{"compound": "DyWC2", "space_group": "Pnma", "method": "r2SCAN", "R(450 nm) [%]": 44, "R(550 nm) [%]": 47, "R(633 nm) [%]": 49, "R(650 nm) [%]": 49}
{"compound": "SrPt(SO4)2", "space_group": "C2/m", "method": "r2SCAN", "⟨q_Bader⟩(Sr) [e]": 1.74, "⟨q_Bader⟩(Pt) [e]": 1.05, "⟨q_Bader⟩(S) [e]": 4.04, "⟨q_Bader⟩(O) [e]": -1.36}
{"compound": "potassium thallium chloride KTl5Cl6", "space_group": "C2/m", "method": "r2SCAN+rVV10", "m*h (∥ [10−1]) [m₀]": 0.57, "m*h (∥ [101]) [m₀]": 0.79, "hole effective mass along [010] [m₀]": 1.4}
{"compound": "Ti2PdPtCu2Ga2", "space_group": "P-4m2", "method": "r2SCAN", "E_form [eV atom⁻¹]": -0.6}
{"compound": "rubidium thallium neptunium selenide Rb2TlNpSe4", "space_group": "P2/m", "method": "r2SCAN+rVV10", "Fermi-level DOS projected onto Tl 6s orbitals (per eV per Tl atom)": 0.38, "Fermi-level DOS projected onto Tl 6p orbitals (per eV per Tl atom)": 0.012, "Fermi-level DOS projected onto Np 6d orbitals (per eV per Np atom)": 0.19, "Fermi-level DOS projected onto Np 5f orbitals (per eV per Np atom)": 0.51, "Fermi-level DOS projected onto Se 4p orbitals (per eV per Se atom)": 0.18}
{"compound": "barium magnesium manganese oxide BaMg30MnO32", "space_group": "P4/mmm", "method": "r2SCAN+U", "NV (300 K) [per cm³]": 8.3e+20, "separation of the two highest valence bands in the VBM spin channel [eV]": 0.22, "ΔE to VB top of opposite spin [eV]": 1.67}
{"compound": "ordered ZrPdCuIn0.5Ga0.5", "space_group": "P-4m2", "method": "r2SCAN", "plasma frequency [eV]": 3.74, "Fermi-surface rms average of vF [×10⁵ m/s]": 4.98, "resistivity–mean free path product (ρλ) [×10⁻¹⁶ Ω m²]": 18.4, "minimum plasma frequency [eV]": 3.57, "largest intraband plasma frequency [eV]": 3.82, "electrical resistivity times electron mean free path (ρ·λ) for transport along the best axis [×10⁻¹⁶ Ω m²]": 17.5}
{"compound": "AgCd2AlSe4", "space_group": "I-42m", "method": "r2SCAN+rVV10 shifted to the HSE06 gap", "ordinary-ray index of refraction at a wavelength of 589 nm": 2.76, "RI at 589 nm (along c)": 2.69}